Calculated properties

tetragonal RuO2 in #136, boron diffusing interstitially, transition state (highest barrier) for 3D diffusion, B surrounded by 4 O, host Ru off its lattice positions
functional: r²SCAN
remark: run without spin, though r2SCAN would give the crystal moments
shortest boron-oxygen distance: 1.44 Å
B–vacancy distance (vacancy on the nearest ideal Ru site): 0.77 Å
boron hopping distance: 1.16 Å